First-principles data

According to LDA, AgAu (space group Pmma) (1 + 1 superlattice) has a θ_D^el of 207.9 K.